With HSE06 (relaxed in HSE06), we obtain for oxygen vacancy in amorphous In–Ga–O (In:Ga = 3:1) (25 sampled sites that can trap electrons, Fermi level at the conduction band minimum) (remark: a learned potential made the glass; not checked against measurements) a proportion of sites with equilibrium charge state 0 of 12 %.